Calculated properties

Interstitial oxygen diffusion in trigonal Ta2N (#162) (direction of highest diffusivity, in the (001) plane, exposed to O2 at 1 bar, treated as a dilute solid solution with no compound precipitation) was studied in r2SCAN+rVV10 + harmonic transition-state theory on rescaled r2SCAN geometries and vibrations (remark: not checked against measurements; beyond the dilute limit, so only a formal value), where its base-10 logarithm of the permeability in atoms per meter per second at 100 °C equals 25.5, its base-10 logarithm of the permeability in atoms per meter per second at 400 °C equals 21.8 and its base-10 logarithm of the permeability in atoms per meter per second at 800 °C equals 20.2. Interstitial bromine diffusion in cubic Rh (#225) (exposed to HBr and H2 at 1 bar each, extrapolated from infinite dilution, ignoring compound formation) was studied in r2SCAN + harmonic transition-state theory (remark: not checked against measurements; the small cell strains the interstitial, raising its energy; the small cell strains the saddle, raising its energy), where its base-10 logarithm of the permeability in atoms per meter per second at 100 °C equals -102.8, its base-10 logarithm of the permeability in atoms per meter per second at 400 °C equals -49.2 and its base-10 logarithm of the permeability in atoms per meter per second at 800 °C equals -24.3. Interstitial boron diffusion in cubic RhAl (#221) (exposed to B2H6 and H2 at 1 bar each, extrapolated from infinite dilution, ignoring compound formation) was studied in RPBE + harmonic transition-state theory on rescaled r2SCAN geometries and vibrations (remark: not checked against measurements), where its base-10 logarithm of the permeability in atoms per meter per second at 100 °C equals -28.1, its base-10 logarithm of the permeability in atoms per meter per second at 400 °C equals -3.2 and its base-10 logarithm of the permeability in atoms per meter per second at 800 °C equals 8.4. Within PBEsol + harmonic transition-state theory on rescaled r2SCAN geometries and vibrations, F migration by the interstitial mechanism in Ru2Al3 (I4/mmm) (in the fastest direction, within the (001) plane, under 1 bar each of HF and H2, as if the solution stayed dilute and no compound formed) (remark: not checked against measurements; the barrier differs much at the rougher settings that chose the path) is found to have a base-10 logarithm of the permeability in atoms per meter per second at 100 °C of -24.8, a base-10 logarithm of the permeability in atoms per meter per second at 400 °C of -5.9 and a base-10 logarithm of the permeability in atoms per meter per second at 800 °C of 2.9. Within r2SCAN+rVV10 + harmonic transition-state theory on rescaled r2SCAN geometries and vibrations, interstitial fluorine diffusion in cubic RuAl (#221) (exposed to HF and H2 at 1 bar each, extrapolated from infinite dilution, ignoring compound formation) (remark: not checked against measurements; rough, as the barrier is comparable to kT) is found to have a base-10 logarithm of the permeability in atoms per meter per second at 100 °C of -32.5, a base-10 logarithm of the permeability in atoms per meter per second at 400 °C of -10.1 and a base-10 logarithm of the permeability in atoms per meter per second at 800 °C of 0.4. Interstitial oxygen diffusion in cubic V (#229) (O2 pressure of 1 bar, dilute limit assumed, compound phases excluded) was studied in r2SCAN + harmonic transition-state theory (remark: this method missed its lab check on diffusivities; run without spin, though r2SCAN would give the crystal moments; beyond the dilute limit, so only a formal value), where its base-10 logarithm of the permeability in atoms per meter per second at 100 °C equals 64.7, its base-10 logarithm of the permeability in atoms per meter per second at 400 °C equals 43.8 and its base-10 logarithm of the permeability in atoms per meter per second at 800 °C equals 34.2. Within r2SCAN + harmonic transition-state theory on rescaled RPBE geometries and vibrations, interstitial oxygen diffusion in cubic Co (#225) (FM, p(O2) = 1 bar, dilute-solution approximation, compound formation neglected) (remark: the same calculation in RPBE missed its lab check on diffusivities; this functional tends to overestimate metals' moments; beyond the dilute limit, so only a formal value) is found to have a base-10 logarithm of the permeability in atoms per meter per second at 100 °C of 4.5. Within r2SCAN+rVV10 + harmonic transition-state theory on rescaled r2SCAN geometries and vibrations, interstitial bromine diffusion in cubic NiAl (#221) (exposed to HBr and H2 at 1 bar each, extrapolated from infinite dilution, ignoring compound formation) (remark: not checked against measurements; the small cell strains the interstitial, raising its energy; the small cell strains the saddle, raising its energy) is found to have a base-10 logarithm of the permeability in atoms per meter per second at 100 °C of -99.7, a base-10 logarithm of the permeability in atoms per meter per second at 400 °C of -47.7 and a base-10 logarithm of the permeability in atoms per meter per second at 800 °C of -23.5. Within r2SCAN + harmonic transition-state theory, interstitial nitrogen diffusion in tetragonal TiAl3 (#139) (direction of highest diffusivity, in the (001) plane, exposed to N2 at 1 bar, treated as a dilute solid solution with no compound precipitation) (remark: not checked against measurements; beyond the dilute limit, so only a formal value) is found to have a base-10 logarithm of the permeability in atoms per meter per second at 100 °C of 10.7, a base-10 logarithm of the permeability in atoms per meter per second at 400 °C of 13.9 and a base-10 logarithm of the permeability in atoms per meter per second at 800 °C of 15.5. Within RPBE + harmonic transition-state theory on rescaled r2SCAN geometries and vibrations, interstitial fluorine diffusion in cubic Mo (#229) (F2 pressure of 1 bar, dilute limit assumed, compound phases excluded) (remark: not checked against measurements) is found to have a base-10 logarithm of the permeability in atoms per meter per second at 100 °C of -11.9, a base-10 logarithm of the permeability in atoms per meter per second at 400 °C of 1.3 and a base-10 logarithm of the permeability in atoms per meter per second at 800 °C of 7.5. Interstitial hydrogen diffusion in tetragonal Ti2N (#136) (over-barrier hopping only, along [001], where transport is fastest, 1 bar H2 atmosphere, treated as an ideal dilute solution without compound formation) was studied in r2SCAN+rVV10 + harmonic transition-state theory on rescaled r2SCAN geometries and vibrations (remark: not checked against measurements; rough, as the barrier is comparable to kT; beyond the dilute limit, so only a formal value), where its base-10 logarithm of the permeability in atoms per meter per second at 100 °C equals 25.2, its base-10 logarithm of the permeability in atoms per meter per second at 400 °C equals 22.5 and its base-10 logarithm of the permeability in atoms per meter per second at 800 °C equals 21.2. Within PBEsol + harmonic transition-state theory on rescaled r2SCAN geometries and vibrations, interstitial hydrogen diffusion in cubic Mo3Al (#223) (over-barrier hopping only, P_H2 = 1 bar, extrapolated from the dilute limit, compound precipitation ignored) (remark: not checked against measurements) is found to have a base-10 logarithm of the permeability in atoms per meter per second at 100 °C of 9.6, a base-10 logarithm of the permeability in atoms per meter per second at 400 °C of 13.8 and a base-10 logarithm of the permeability in atoms per meter per second at 800 °C of 15.7. Interstitial oxygen diffusion in cubic Al3Sc (#221) (O2 pressure of 1 bar, dilute limit assumed, compound phases excluded) was studied in r2SCAN+rVV10 + harmonic transition-state theory on rescaled r2SCAN geometries and vibrations (remark: not checked against measurements; beyond the dilute limit, so only a formal value), where its base-10 logarithm of the permeability in atoms per meter per second at 100 °C equals 52.8, its base-10 logarithm of the permeability in atoms per meter per second at 400 °C equals 37.4 and its base-10 logarithm of the permeability in atoms per meter per second at 800 °C equals 30.2. Interstitial phosphorus diffusion in hexagonal Ru (#194) (fastest direction: [001], at 1 bar PH3 and 1 bar H2, dilute limit, compound formation neglected) was studied in r2SCAN+rVV10 + harmonic transition-state theory on rescaled r2SCAN geometries and vibrations (remark: not checked against measurements; the small cell strains the interstitial, raising its energy; the small cell strains the saddle, raising its energy), where its base-10 logarithm of the permeability in atoms per meter per second at 100 °C equals -33.9, its base-10 logarithm of the permeability in atoms per meter per second at 400 °C equals -8.7 and its base-10 logarithm of the permeability in atoms per meter per second at 800 °C equals 3.2. Interstitial oxygen diffusion in cubic Pd (#225) (O2 pressure of 1 bar, dilute limit assumed, compound phases excluded) was studied in RPBE + harmonic transition-state theory on rescaled r2SCAN geometries and vibrations (remark: the same calculation in r2SCAN missed its lab check on diffusivities; run without spin, though r2SCAN would give the crystal moments), where its base-10 logarithm of the permeability in atoms per meter per second at 100 °C equals -4.3, its base-10 logarithm of the permeability in atoms per meter per second at 400 °C equals 5.6 and its base-10 logarithm of the permeability in atoms per meter per second at 800 °C equals 10.3. Within r2SCAN+rVV10 + harmonic transition-state theory on rescaled r2SCAN geometries and vibrations, interstitial fluorine diffusion in cubic Ta (#229) (exposed to HF and H2 at 1 bar each, extrapolated from infinite dilution, ignoring compound formation) (remark: not checked against measurements) is found to have a base-10 logarithm of the permeability in atoms per meter per second at 100 °C of -0.5, a base-10 logarithm of the permeability in atoms per meter per second at 400 °C of 7.6 and a base-10 logarithm of the permeability in atoms per meter per second at 800 °C of 11.4. Interstitial hydrogen diffusion in cubic HfC (#225) (over-barrier hopping only, P_H2 = 1 bar, extrapolated from the dilute limit, compound precipitation ignored) was studied in r2SCAN + harmonic transition-state theory (remark: not checked against measurements), where its base-10 logarithm of the permeability in atoms per meter per second at 100 °C equals -1.6, its base-10 logarithm of the permeability in atoms per meter per second at 400 °C equals 7.5 and its base-10 logarithm of the permeability in atoms per meter per second at 800 °C equals 11.8. Within r2SCAN + harmonic transition-state theory, interstitial boron diffusion in cubic Pt (#225) (exposed to B2H6 and H2 at 1 bar each, extrapolated from infinite dilution, ignoring compound formation) (remark: this method missed its lab check on diffusivities; run without spin, though r2SCAN would give the crystal moments; beyond the dilute limit, so only a formal value) is found to have a base-10 logarithm of the permeability in atoms per meter per second at 100 °C of 17.0, a base-10 logarithm of the permeability in atoms per meter per second at 400 °C of 21.8 and a base-10 logarithm of the permeability in atoms per meter per second at 800 °C of 24.2. Within PBEsol + harmonic transition-state theory on rescaled r2SCAN geometries and vibrations, O migration by the interstitial mechanism in Os (P63/mmc) (in the fastest direction, along [001], under 1 bar of O2, as if the solution stayed dilute and no compound formed) (remark: the same calculation in r2SCAN missed its lab check on diffusivities; reaching this path from the most stable site may cost more) is found to have a base-10 logarithm of the permeability in atoms per meter per second at 100 °C of -37.1, a base-10 logarithm of the permeability in atoms per meter per second at 400 °C of -12.8 and a base-10 logarithm of the permeability in atoms per meter per second at 800 °C of -1.5. Within RPBE + harmonic transition-state theory on rescaled r2SCAN geometries and vibrations, interstitial hydrogen diffusion in tetragonal TiAl (#123) (quantum tunneling not included, direction of highest diffusivity, lying in the (001) plane, H2 pressure of 1 bar, extrapolated from the dilute limit neglecting compound formation) (remark: not checked against measurements; run without spin, though r2SCAN would give the crystal moments) is found to have a base-10 logarithm of the permeability in atoms per meter per second at 100 °C of 11.1, a base-10 logarithm of the permeability in atoms per meter per second at 400 °C of 14.7 and a base-10 logarithm of the permeability in atoms per meter per second at 800 °C of 16.3. Interstitial hydrogen diffusion in cubic ZrN (#225) (over-barrier hopping only, P_H2 = 1 bar, extrapolated from the dilute limit, compound precipitation ignored) was studied in PBEsol + harmonic transition-state theory on rescaled r2SCAN geometries and vibrations (remark: not checked against measurements), where its base-10 logarithm of the permeability in atoms per meter per second at 100 °C equals -15.8, its base-10 logarithm of the permeability in atoms per meter per second at 400 °C equals 0.0 and its base-10 logarithm of the permeability in atoms per meter per second at 800 °C equals 7.3. Interstitial hydrogen diffusion in orthorhombic TiSi2 (#70) (no tunneling, with a the shortest axis and c the longest, in the fastest direction, along [010], under 1 bar of H2, as if the solution stayed dilute and no compound formed) was studied in r2SCAN + harmonic transition-state theory (remark: not checked against measurements), where its base-10 logarithm of the permeability in atoms per meter per second at 100 °C equals 6.2, its base-10 logarithm of the permeability in atoms per meter per second at 400 °C equals 12.0 and its base-10 logarithm of the permeability in atoms per meter per second at 800 °C equals 14.8. Interstitial nitrogen diffusion in orthorhombic IrSi (#62) (fastest diffusion direction [010], 1 bar N2, dilute limit assumed, compound formation neglected) was studied in r2SCAN+rVV10 + harmonic transition-state theory on rescaled r2SCAN geometries and vibrations (remark: not checked against measurements; reaching this path from the most stable site may cost more), where its base-10 logarithm of the permeability in atoms per meter per second at 100 °C equals -21.6, its base-10 logarithm of the permeability in atoms per meter per second at 400 °C equals -4.1 and its base-10 logarithm of the permeability in atoms per meter per second at 800 °C equals 4.0. Within PBEsol + harmonic transition-state theory on rescaled r2SCAN geometries and vibrations, interstitial fluorine diffusion in orthorhombic NiSi (#62) (via kick-out of Si by F, along the fastest direction [010], p(F2) = 1 bar, assuming a dilute solution and no compound formation) (remark: not checked against measurements) is found to have a base-10 logarithm of the permeability in atoms per meter per second at 100 °C of -0.3, a base-10 logarithm of the permeability in atoms per meter per second at 400 °C of 7.9 and a base-10 logarithm of the permeability in atoms per meter per second at 800 °C of 11.8. Within r2SCAN+rVV10 + harmonic transition-state theory on rescaled r2SCAN geometries and vibrations, interstitial fluorine diffusion in hexagonal TaSi2 (#180) (fastest diffusion direction, nearly isotropic, p(HF) = p(H2) = 1 bar, assuming a dilute solution and no compound formation) (remark: not checked against measurements) is found to have a base-10 logarithm of the permeability in atoms per meter per second at 100 °C of -39.2, a base-10 logarithm of the permeability in atoms per meter per second at 400 °C of -13.9 and a base-10 logarithm of the permeability in atoms per meter per second at 800 °C of -2.0. Interstitial nitrogen diffusion in cubic PtAl2 (#225) (N2 pressure of 1 bar, dilute limit assumed, compound phases excluded) was studied in r2SCAN + harmonic transition-state theory (remark: not checked against measurements; a lower, broken-up form of the interstitial isn't counted), where its base-10 logarithm of the permeability in atoms per meter per second at 100 °C equals -5.0, its base-10 logarithm of the permeability in atoms per meter per second at 400 °C equals 5.4 and its base-10 logarithm of the permeability in atoms per meter per second at 800 °C equals 10.3. Interstitial oxygen diffusion in hexagonal Zr (#194) (fast-diffusion direction, little anisotropy, 1 bar O2 atmosphere, dilute-limit model excluding compound formation) was studied in PBEsol + harmonic transition-state theory on rescaled r2SCAN geometries and vibrations (remark: the same calculation in r2SCAN missed its lab check on diffusivities; beyond the dilute limit, so only a formal value), where its base-10 logarithm of the permeability in atoms per meter per second at 100 °C equals 68.7, its base-10 logarithm of the permeability in atoms per meter per second at 400 °C equals 46.1 and its base-10 logarithm of the permeability in atoms per meter per second at 800 °C equals 35.7. Interstitial chlorine diffusion in cubic AuAl2 (#225) (exposed to HCl and H2 at 1 bar each, extrapolated from infinite dilution, ignoring compound formation) was studied in RPBE + harmonic transition-state theory on rescaled r2SCAN geometries and vibrations (remark: not checked against measurements; the barrier differs much at the rougher settings that chose the path; reaching this path from the most stable site may cost more), where its base-10 logarithm of the permeability in atoms per meter per second at 100 °C equals -30.9, its base-10 logarithm of the permeability in atoms per meter per second at 400 °C equals -9.3 and its base-10 logarithm of the permeability in atoms per meter per second at 800 °C equals 0.8. Interstitial fluorine diffusion in orthorhombic Ni2Si (#62) (fastest direction: [010], at 1 bar HF and 1 bar H2, dilute limit, compound formation neglected) was studied in PBEsol + harmonic transition-state theory on rescaled r2SCAN geometries and vibrations (remark: not checked against measurements), where its base-10 logarithm of the permeability in atoms per meter per second at 100 °C equals -42.0, its base-10 logarithm of the permeability in atoms per meter per second at 400 °C equals -15.6 and its base-10 logarithm of the permeability in atoms per meter per second at 800 °C equals -3.3. Within r2SCAN + harmonic transition-state theory, interstitial hydrogen diffusion in hexagonal WC (#187) (over-barrier hopping only, along [001], where transport is fastest, 1 bar H2 atmosphere, treated as an ideal dilute solution without compound formation) (remark: not checked against measurements) is found to have a base-10 logarithm of the permeability in atoms per meter per second at 100 °C of 1.9, a base-10 logarithm of the permeability in atoms per meter per second at 400 °C of 9.9 and a base-10 logarithm of the permeability in atoms per meter per second at 800 °C of 13.7. Within RPBE + harmonic transition-state theory on rescaled r2SCAN geometries and vibrations, interstitial fluorine diffusion in cubic Ir (#225) (F2 pressure of 1 bar, dilute limit assumed, compound phases excluded) (remark: not checked against measurements) is found to have a base-10 logarithm of the permeability in atoms per meter per second at 100 °C of -59.9, a base-10 logarithm of the permeability in atoms per meter per second at 400 °C of -25.0 and a base-10 logarithm of the permeability in atoms per meter per second at 800 °C of -8.8. O migration by the interstitial mechanism in TiSi (Pnma) (in the fastest direction, along [010], under 1 bar of O2, as if the solution stayed dilute and no compound formed) was studied in r2SCAN+rVV10 + harmonic transition-state theory on rescaled r2SCAN geometries and vibrations (remark: not checked against measurements; beyond the dilute limit, so only a formal value), where its base-10 logarithm of the permeability in atoms per meter per second at 100 °C equals 26.9, its base-10 logarithm of the permeability in atoms per meter per second at 400 °C equals 22.7 and its base-10 logarithm of the permeability in atoms per meter per second at 800 °C equals 20.8.